Calculated properties

## GaN: the GaN(10−10) surface with 2 N and 4 H added, structure 03b19a
PBEsol results
ΔE vs. initial structure: -1.01 eV

## HfO2: polar orthorhombic HfO2 with 2 Si and 2 H added, and 2 Hf removed, structure 428306
PBEsol results
ΔE vs. initial structure: -2.37 eV